{"formula": "CsGdMnSe3", "sg": "Cmcm, orthorhombic", "case": "substitutional Cl impurity at the Se site (next to 2 Mn), 1 of 18 replaced", "xc": "DFT-PBEsol", "remark": "not the ground state", "cell length a [angstrom]": 4.162, "unit-cell parameter b [angstrom]": 15.74, "unit cell dimension c [angstrom]": 10.96, "avg. dopant–NN distance (2 neighbors) [angstrom]": 2.609, "ΔV_atom/V_atom [%]": -0.790}
{"formula": "SrNiGe3", "sg": "I4mm", "case": "(100) surface, 8.7 Å film", "xc": "DFT-HSE06", "remark": "doubtful", "density of states within about 0.2 eV of the Fermi energy [states/eV per atom]": 0.316}
{"formula": "Ga5PSb4", "sg": "I-4, tetragonal", "case": "substitutional Si impurity at the Ga site (next to 4 Sb), 1 of 20 replaced", "xc": "r2SCAN+D3(BJ)", "computed max. energy gap near EF [eV]": 0.737, "computed energy gap between occupied and unoccupied states [eV]": 0.000}
{"formula": "CaPdPtGe2(100) surface", "sg": "I-4m2, tetragonal", "case": "4.3-Å-thick slab", "xc": "MGGAC", "E_vac − EF [eV]": 4.06}